optB88-vdW//rev-vdW-DF2 run on CH3C(CH2)CH3(ads) → CH3C(CH2)CH2(ads) + H(ads) on Si-terminated tetragonal MoSi2(112) (remark: not checked against measurements) finished: reaction energy (each species adsorbed separately) = -0.22 eV
r²SCAN+rVV10 on r²SCAN geometries run on clean Pt(111) surface, one impact of a neutral 14.3 eV Xe atom, incidence angle 45° from the surface normal, impact parameters 1.84 and 1.91 Å to two top-layer Pt atoms, slab at 0 K, at peak force on the projectile (remark: not checked against measurements; one trajectory, not a mean) finished: potential energy (relative to the slab at rest and the projectile far away) = 4.44 eV
HSE06 on r²SCAN geometries run on amorphous 4:1:1 indium-gallium-zinc oxide, H atom (neighbours In at 1.95 Å (which has 5 O), In at 1.96 Å (5 O); nearest O at 2.60 and 2.77 Å) at an O vacancy holding one H (charge +1; as H on metal; the missing O was bonded to 3 In and 1 Ga; nearest metals In at 2.2 Å, In at 2.3 Å, Zn at 2.8 Å, In at 2.8 Å and Ga at 3.3 Å) (remark: such values missed their lab check, which had only other elements; a learned potential made the glass) finished: quadrupole coupling C_Q of ²H = 0.034 MHz, field-gradient asymmetry η = 0.79
r²SCAN-D4/SMD//B3LYP-D4 run on breaking of the Ge-Si bond in a cluster model of SiGe, Ge(OH)2F-SiH3, on reaction with F⁻ in the aqueous phase, 3 added explicit waters, c(etchant) = 1 mol/L, along the associative path (remark: this method missed its lab check; in ωB97M-V/SMD it lies below a neighboring minimum, so is no barrier from that side) finished: Gibbs energy of the first transition state relative to the separated reactants (Ge-F forms, 25 °C) = 4.2 kJ/mol, Gibbs energy of the third transition state relative to the separated reactants (H transfer, 25 °C) = 134.2 kJ/mol
transition-state theory on HSE06-D3(BJ)//r²SCAN+rVV10 run on α-cristobalite SiO2(101) with 4.9 single silanols per nm², reaction O-H* + AlEt3 → O-AlEt2* + C2H6 (first ligand exchange), 1.63 nm² cell (remark: r2SCAN+rVV10 missed its lab check on barriers) finished: log10 of the rate constant of crossing the barrier in s⁻¹ (from the adsorbed state, 100 °C) = 6.3, log10 of the rate constant of crossing the barrier in s⁻¹ (from the adsorbed state, 200 °C) = 7.7, log10 of the rate constant of crossing the barrier in s⁻¹ (from the adsorbed state, 300 °C) = 8.6, log10 of the rate constant of crossing the barrier in s⁻¹ (from the adsorbed state, 400 °C) = 9.2
LAK on r²SCAN geometries run on amorphous 1:3:6 indium-gallium-zinc oxide, O atom (bonded to 1 In and 3 Zn at 1.93 to 2.19 Å), melt-quench model no. 4, without defects (remark: such values missed their lab check; a learned potential made the glass) finished: quadrupole coupling C_Q of ¹⁷O = -1.72 MHz
ωB97M-V//PBE0-D3(BJ) run on the gas-phase reaction V(NHtBu)4 → V(NHtBu)3 + NHtBu (remark: not checked against measurements) finished: bond dissociation enthalpy at 298 K = 294.8 kJ/mol, Gibbs energy of reaction at 298 K and 1 bar = 230 kJ/mol, Gibbs energy of reaction at 500 K and 1 bar = 185 kJ/mol, Gibbs energy of reaction at 700 K and 1 bar = 140 kJ/mol
RPBE//rev-vdW-DF2 run on reaction CH2CH(a) → C2H2(a) + H(a) on Al-terminated γ-TiAl(110) (remark: not checked against measurements) finished: reaction energy (each species adsorbed separately) = -0.41 eV
HSE06 ΔSCF on r²SCAN geometries run on baddeleyite (ZrO2), point defect V_O, charge 0, on the O site with 4 Zr at 2.15 to 2.27 Å, atom: Zr with 6 O at 2.05 to 2.26 Å, 2.2 Å from the defect (remark: such values missed their lab check, which had only other elements) finished: core-level Zr 3d binding-energy shift (relative to the perfect crystal) = -1.08 eV
ωB97M-V//ωB97X-D3(BJ) run on gas-phase dissociation SnMe2F → SnMe2 + F (remark: not checked against measurements) finished: bond dissociation energy at 0 K = 4.03 eV
TASK run on near-interfacial V_O defect with one H atom added, a-Al2O3 on a-In3GaZn2O8, 1.3 Å into the a-In3GaZn2O8 from interface 1 (remark: one site in one model; one charge is only metastable; the glass itself may hold the carrier; the passivant doesn't stay bonded at the defect; includes a wider rearrangement of the stack; the same calculation in HSE06 missed its lab check) finished: transition level above valence band of amorphous In3GaZn2O8 (+3/+2) = 2.88 eV
LAK on r²SCAN geometries run on amorphous In-Zn oxide (In:Zn = 1:3), In atom (neighbours O at 2.06, 2.08, 2.10, 2.19 and 2.27 Å; nearest metal Zn at 3.07 Å; 4.53 Å from the defect) at interstitial H (charge 0; as H on metal; nearest metals Zn at 1.7 Å, Zn at 2.1 Å, Zn at 2.8 Å, Zn at 3.0 Å and Zn at 3.1 Å) (remark: a learned potential made the glass; the structure isn't a minimum in HSE06; the isotropic part lacks core polarization; this form is never the stable one in HSE06) finished: isotropic ¹¹⁵In hyperfine coupling = -27.7 MHz, principal ¹¹⁵In hyperfine value (smallest in size) = -26.2 MHz, principal ¹¹⁵In hyperfine value (middle in size) = -28.4 MHz, principal ¹¹⁵In hyperfine value (largest in size) = -28.5 MHz